ordered Mg0.2Cd0.4Zn0.4Se (space group #160), neutral Se-site vacancy (V_Se) (next to 1 Cd and 3 Mg), 40-atom cell, chemical potentials of the pure elements; SCAN+rVV10 (remark: doubtful: it includes the strain energy of another functional's geometry); formation enthalpy 3.76 eV
Mo8V (space group #139), (100) surface, 9.3-Å-thick slab; r2SCAN+SOC; N(E) within ~0.2 eV of EF 0.843 states/eV per atom
In4AuRh5 (space group #123), substitutional Pd impurity at the Rh site (Pd_Rh) (next to 8 In and 6 Rh), 1 in every 20 substituted; N12 (remark: doubtful: it includes the strain energy of another functional's geometry); substitutional energy -0.09 eV
CsO4Br (space group #141), (001) surface, 7.4-Å-thick slab; BLYP; valence band maximum below the vacuum level 7.10 eV
CoUO4 (space group #74), substitutional Fe impurity at the Co site (Fe_Co), 1 in every 4 substituted; LDA+U; total magnetic moment per cell 13 μ_B; largest local magnetic moment (spin contribution) 3.200 μ_B
ordered Ga0.6Al0.4As0.5P0.3Sb0.2 (space group #5); MACE-MPA-0+D3(BJ) (machine-learned potential); mean atomic volume 23.0 Å³ per atom
Sn2Pd3Sc2 (space group #160); PET-OMat-S (machine-learned potential); formation energy per atom -0.85 eV atom⁻¹
NiCs2H4 (space group #139), (100) surface, 9.1-Å-thick slab; r2SCAN meta-GGA; calculated Eg 1.35 eV
Na2TlAs (space group P21/m), Pb substituting for Na (next to 4 As, 5 Na and 3 Tl), 1 in 24; PET-OMat-S (machine-learned potential); substitutional energy 0.75 eV
Hf2ZrTiPt4S16 (space group C2/m); mBJ; calculated Eg 1.27 eV
ordered Rb0.5K0.5CdAs (space group #164), (11-20) surface, 4.5-Å-thick slab; HISS; E_vac − E_CBM 1.37 eV
LiO2 (space group #205), (001) surface, 4.8-Å-thick slab; HISS (remark: doubtful: it includes the strain energy of another functional's geometry); surface formation energy -0.48 J/m2
In2MnZr6 (space group #189), neutral In antisite on the Zr site (In_Zr) (14-fold site), 27-atom cell, chemical potentials of the pure elements; PET-OMat-S (machine-learned potential); formation enthalpy 0.17 eV
ZnSe (space group P42/mnm), (101) surface, 10.4 Å film; HSEsol; E_vac − E_CBM 3.53 eV [observed: ZnSe (F-43m): electron affinity = 4.09 eV (300 K)]
Cd6SSe2Te3 (space group #8), substitutional Mg impurity at the Cd site (Mg_Cd) (site 5 of 6), 1 in every 18 substituted; HSE06 hybrid DFT (remark: doubtful: it includes the strain energy of another functional's geometry); substitutional energy -1.30 eV
Ga2NiCoIr2FeHf (space group #24); GGA-PBEsol; magnetization M 0.41 Bohr magnetons per atom
NiSi2P3 (space group #44), (100) surface, 5.2-Å-thick slab; DFT-LDA; calculated Eg 0.00 eV
PtTiS3Se (space group #8); HSE06+D3(BJ); calculated Eg 0.98 eV
MnFe3 (space group P63/mmc), (0001) surface, 5.8 Å film; PBEsol+DMFT; calculated Eg 0.00 eV
Al8Cu4Yb (space group #71), neutral Al-site vacancy (V_Al) (14-fold site), cell size N_atoms = 26; HSE06 hybrid DFT; N(E) within ~0.4 eV of EF 0.219 states/eV per atom
ReKO4 (space group #15), substitutional Sr impurity at the K site (Sr_K), 1 in every 4 substituted; r2SCAN meta-GGA (remark: doubtful); total magnetic moment per cell 0.999 μ_B
Cd2Cs2OSe2 (space group #12), (010) surface, 6.5-Å-thick slab; EV93; E_vac − E_CBM 2.25 eV
GaTaHfC (space group #164), (11-20) surface, 7.9-Å-thick slab; r2SCAN+SOC; WF 3.47 eV
RbIn4I5, (100) film, about 11 Å thick ({310} on the underlying cubic axes); DFT-LDA; valence band maximum below the vacuum level 4.73 eV
PbN3Cl (space group #11), neutral N-site vacancy (V_N) (site 3 of 3), 40-atom cell, chemical potentials of the pure elements; GGA-PBEsol (remark: doubtful); formation enthalpy 0.38 eV
GaCu2Y3Mg3 (space group #189); SG4; N(E) within ~0.4 eV of EF 0.733 states/eV per atom
Si5CGe4 (space group #8); DFT-LDA (remark: doubtful: it includes the strain energy of another functional's geometry); formation energy per atom 0.19 eV atom⁻¹
ordered MgZr0.75Ti0.25O3 (space group #2); r2SCAN meta-GGA (remark: doubtful: the cell and its end members may not have kept one structure); alloy formation enthalpy from the Pnma parent compounds MgTiO3 and MgZrO3 9.814 meV atom⁻¹
MoHfGe (space group #62), (001) surface, 4.1-Å-thick slab; HSE06 hybrid DFT; WF 4.48 eV
Hf2YCa3As6 (space group #12), (010) surface, 17.8-Å-thick slab; r2SCAN meta-GGA; N(E) within ~0.2 eV of EF 0.344 states/eV per atom
Ga12FeMn (space group #38), substitutional Al impurity at the Ga site (Al_Ga) (next to 1 Fe and 10 Ga), 1 in every 24 substituted; GGA-PBEsol (remark: doubtful: the cells may differ in a second way, such as a distortion that only some of them made, so their differences needn't come from the stated change); N(E) within ~0.4 eV of EF 0.360 states/eV per atom
SnPd7P2 (space group #69), substitutional Au impurity at the Pd site (Au_Pd) (12-fold site), 1 in every 21 substituted; GGA-PBEsol; substitutional energy 0.86 eV